Computed values

## PdNi2Sn (P4/mmm, no. 123), In substituting for Sn, 12.5% In
r²SCAN results
density of states within about 0.4 eV of the Fermi level: 0.805 states/eV per atom

## Ca3Pt7Zn2 (C2/m), Cd substituting for Zn, 1 in 6
GGA-PBEsol results
density of states within about 0.4 eV of the Fermi level: 0.516 states/eV per atom

## CrMn3S6 (R-3, no. 148)
r2SCAN+rVV10 results
density of states within about 0.4 eV of the Fermi level: 0.382 states/eV per atom
spin polarisation near the Fermi level: 95.40 %
largest spin moment on one atom: 4.120 μB

## Hf2Zr2S5Te3, Cl substituting for S (site 3 of 5) in a sheet, 1 in 15
HSE06 results
density of states within about 0.4 eV of the Fermi level: 0.155 states/eV per atom

## In7N6As (P1, no. 1), neutral missing In atom (site 5 of 7), 28-atom cell
HSE06 results
density of states within about 0.4 eV of the Fermi level: 0.200 states/eV per atom

## Ti2ZnN MAX phase, Nb substituting for Ti, 1 in 16
HSE06 results
density of states within about 0.4 eV of the Fermi level: 0.359 states/eV per atom

## Ti2IrO5 (C2/m, no. 12), neutral missing Ti atom (site 2 of 2), 48-atom cell
GGA-PBEsol results
density of states within about 0.4 eV of the Fermi level: 0.401 states/eV per atom
spin polarisation near the Fermi level: 24.87 %
net spin moment of the cell: 1.91 μB
largest spin moment on one atom: 0.264 μB

## Sr7Ag3 (P63mc)
r²SCAN results
density of states within about 0.4 eV of the Fermi level: 0.833 states/eV per atom